Computed values

Within RPBE on rescaled r2SCAN geometries, the bound Ar–vacancy pair, with the vacancy on the Si site, in TiSi (space group Pnma) (Ar with 5 Ti and 2 Si neighbors, including vacancy formation, chemical potentials from gaseous Ar and pure Si) (remark: not checked against measurements) is found to have a dissolution energy neglecting zero-point vibrations of 7.39 eV and a zero-point-corrected dissolution energy (zero-point term from r²SCAN) of 7.43 eV.

Within PBE0-D3(BJ) on r2SCAN+rVV10 geometries, one HF molecule in silicon-rich hydrogenated amorphous silicon nitride (SiN:H) with 13% H (modelled as Si52N56H16) (at one cell's lowest site, centred 2.36 Å from the nearest atom of the undisturbed glass, closest contact H to N 1.64 Å) (remark: not checked against measurements; the glass is a bond-switching model; for the intact gas, which may also react with the glass) is found to have an E(host + dissolved gas) − E(host) − E(free gas) of -0.47 eV.

Within r²SCAN, In at the N position in Ti2CN (space group I41/amd) (ordered phase of the alloy) (remark: not checked against measurements) is found to have an In impurity formation energy, referenced to bulk In and N2 of 10.17 eV.

Pd on Al's site in NbAl3 (space group I4/mmm) (the lowest of the inequivalent sites) was studied in RPBE on r2SCAN geometries (remark: not checked against measurements), where its solution energy of Pd relative to bulk Pd and bulk Al equals -0.24 eV.

Within optB86b-vdW on r2SCAN geometries, a substitutional Bi impurity in Ag (space group Fm-3m) (remark: not checked against measurements) is found to have a Bi defect formation energy (reference: elemental bulk Bi) of 0.33 eV.

Within r²SCAN, Cl in an interstitial position in Nb4N3 (space group I4/mmm) (most stable position, Cl coordination: 6 Nb + 12 N, Cl source: Cl2(g)) (remark: not checked against measurements) is found to have a dissolution energy neglecting zero-point vibrations of 2.50 eV and a heat of solution with zero-point correction of 2.54 eV.

One triplet O2 molecule in amorphous ZrSiO4 network (lowest-energy interstitial site of one cell, centre 2.75 Å from the nearest pristine host atom, shortest nonbonded contact O···O 2.85 Å) was studied in PBE0-D3(BJ) on r2SCAN+rVV10 geometries (remark: not checked against measurements; a learned potential made the glass; the search can miss sites where the gas takes an electron or reacts), where its E(host + dissolved gas) − E(host) − E(free gas) equals -0.16 eV.

Mn at the vanadium position in VN (space group P-6m2) (element-rich limits at μi = μi(pure element) or where a vacancy formation energy reaches zero, other compounds neglected) was studied in PBEsol on r2SCAN geometries (remark: not checked against measurements), where its defect formation energy of dissolved Mn, V-rich chemical potentials, bulk Mn reference equals 1.92 eV and its defect formation energy of dissolved Mn, N-rich chemical potentials, bulk Mn reference equals -0.83 eV.